Computed values

- InGaZnO4 (R3m) with Sb on 11.1% of the Ga sites (1.4×10²¹ cm⁻³), crystal with Ga and Zn in separate layers, periodic array of neutral dopants, at the undoped r2SCAN lattice, site symmetry m, no spin-orbit coupling: HSE06 on r²SCAN geometries (remark: not checked against measurements; another form is close in energy, and other methods may prefer it) theoretical HOMO–LUMO gap of the doped supercell over the sampled k-points 1.478 eV
- 2H-MoS2 (P63/mmc) with Cl on 1% of the S sites (3.7×10²⁰ cm⁻³), bulk layered crystal, periodic array of neutral dopants, at the undoped r2SCAN+rVV10 lattice, site symmetry m, no spin-orbit coupling: LAK on r²SCAN+rVV10 geometries (remark: not checked against measurements; another form is close in energy, and other methods may prefer it; other states lie between the host-like edges) theoretical HOMO–LUMO gap of the doped supercell over the sampled k-points 0.462 eV
- cubic BN (F-43m) doped with Ge on 1.56% of the N sites (1.3×10²¹ cm⁻³), periodic array of neutral dopants, at the undoped r2SCAN lattice, site symmetry 3m, no spin-orbit coupling: DFT (r2SCAN) (remark: not checked against measurements; another form is close in energy, and other methods may prefer it; other states lie between the host-like edges) theoretical HOMO–LUMO gap of the doped supercell over the sampled k-points 0.474 eV